Simulation summary

When Pb3SnTe4 [C2/m] is calculated with hybrid DFT (HSE06), the calculated band gap is 0.95 eV.
When CaPtGa2 [Cmcm] is calculated with r2SCAN+SOC, the heat of formation is -0.84 eV/atom.
We ran hybrid DFT (HSE06) on the (010) surface of R-Nb2O5 [C2/m] (5.7 Å film) and found that its calculated E_g (direct) is 4.171 eV. When bulk Nb2O5 (orthorhombic, Pbam) is measured, the band gap is 3.5 eV.
When Ga substituting for Al (next to 12 Al) in Cu2Al5 [R-3m] (1 in 35) is calculated with r2SCAN+rVV10, the near-Fermi-level density of states (DOS, window half-width ≈ 0.4 eV) is 0.326 states/eV per atom.
We ran DFT (PBEsol) on Ga5PAs3Sb [Cm] and found that its heat of formation is -0.27 eV/atom.
We ran DFT (PBEsol) on neutral antisite niobium on the silicon sublattice (site 1 of 3) in NbTi2Si3C6 [P3m1] (48-atom cell) and found that its near-Fermi-level density of states (DOS, window half-width ≈ 0.4 eV) is 0.286 states/eV per atom.
When BaAu2GaAl [P4/nmm] is calculated with hybrid DFT (HSE06) (remark: doubtful: it includes the strain energy of another functional's geometry), the heat of formation is -0.59 eV/atom.
We ran DFT (r2SCAN) on a neutral Te vacancy (site 1 of 2) in Y8SiBi3Te4 [R-3m] (32-atom cell) and found that its near-Fermi-level density of states (DOS, window half-width ≈ 0.4 eV) is 0.435 states/eV per atom.